Within HSE, Cr1 Rh2 Se4 (P-1) is found to have a density of states within about 0.4 eV of the Fermi level of 0.163 states/eV per atom and a largest spin moment on one atom of 3.527 μB.
Within HSE, aluminum replacing titanium in anti-CdI2-type Ti2O (P-3m1) (1/18 substitution) is found to have a density of states within about 0.4 eV of the Fermi level of 0.227 states/eV per atom.
Within HSE03, Nb2 Si6 Ti1 (C222) is found to have a density of states within about 0.4 eV of the Fermi level of 0.236 states/eV per atom.
Mg4 Sr3 Y1 (P4/mmm) was studied in SCAN, where its density of states within about 0.4 eV of the Fermi level equals 0.867 states/eV per atom.
Within GGA-PBEsol, Re substituting for Fe in Fe3Ge (Pm-3m) (4.17% Re) is found to have a density of states within about 0.4 eV of the Fermi level of 0.906 states/eV per atom, a spin polarisation near the Fermi level of -46.32 %, a net spin moment of the cell of 50.36 μB and a largest spin moment on one atom of 2.292 μB.
Tungsten replacing zirconium in Ag1 Pd1 Zr1 (P4/nmm) (1/8 substitution) was studied in GGA-PBEsol, where its density of states within about 0.4 eV of the Fermi level equals 0.500 states/eV per atom.
Within v2-sregTM, a neutral Ga-on-Si antisite in Pt2GaSi (P21/m) (32-atom cell) is found to have a density of states within about 0.4 eV of the Fermi level of 0.244 states/eV per atom.
ZrFe4Au (F-43m) was studied in HISS (remark: doubtful: the cells may be in different spin or electronic states, so their differences needn't come from the stated change), where its density of states within about 0.4 eV of the Fermi level equals 0.397 states/eV per atom, its spin polarisation near the Fermi level equals -6.34 % and its largest spin moment on one atom equals 3.125 μB.
Within r²SCAN, a neutral silver monovacancy in Ag2 Ir1 Zn5 (C2/m) (supercell of 32 atoms) is found to have a density of states within about 0.4 eV of the Fermi level of 0.290 states/eV per atom.
A neutral silver monovacancy (site 2 of 5) in Ag5 In3 (P3m1) (supercell of 32 atoms) was studied in GGA-PBEsol, where its density of states within about 0.4 eV of the Fermi level equals 0.335 states/eV per atom.
A neutral sulfur monovacancy (next to 1 Cr, 1 Mg and 2 Mn) in Cr1 Mg2 Mn3 S8 (R-3m) (supercell of 28 atoms) was studied in GGA-PBEsol, where its density of states within about 0.4 eV of the Fermi level equals 0.612 states/eV per atom, its spin polarisation near the Fermi level equals -43.24 %, its net spin moment of the cell equals 21.32 μB and its largest spin moment on one atom equals 3.292 μB.
Within GGA-PBEsol, tantalum replacing vanadium (site 1 of 4) in Mo3 Ti1 V8 (P3m1) (1/24 substitution) is found to have a density of states within about 0.4 eV of the Fermi level of 0.826 states/eV per atom.
A neutral Pd vacancy (site 1 of 4) in ScCr2Pd9 (P4/mmm) (48-atom cell) was studied in r²SCAN (remark: not the ground state), where its density of states within about 0.4 eV of the Fermi level equals 0.984 states/eV per atom, its spin polarisation near the Fermi level equals 35.74 % and its largest spin moment on one atom equals 3.490 μB.
Within HSE, a neutral nickel monovacancy (site 3 of 3) in Co1 Ni7 (P-6m2) (supercell of 24 atoms) (remark: doubtful: the cells may be in different spin or electronic states, so their differences needn't come from the stated change) is found to have a density of states within about 0.4 eV of the Fermi level of 0.229 states/eV per atom, a spin polarisation near the Fermi level of -14.54 %, a net spin moment of the cell of 23.28 μB and a largest spin moment on one atom of 2.178 μB.
Within GGA-PBEsol, a neutral platinum monovacancy (site 3 of 3) in Al3 La2 Pt4 Sc1 (P-4m2) (supercell of 30 atoms) is found to have a density of states within about 0.4 eV of the Fermi level of 0.777 states/eV per atom.
Manganese replacing cobalt (next to 4 Co and 4 Ir) in Co2 Ga1 Ir1 (F-43m) (25% Mn-doped) was studied in vdW-DF-C09, where its density of states within about 0.4 eV of the Fermi level equals 0.861 states/eV per atom, its spin polarisation near the Fermi level equals -18.17 %, its net spin moment of the cell equals 7.668 μB and its largest spin moment on one atom equals 2.979 μB.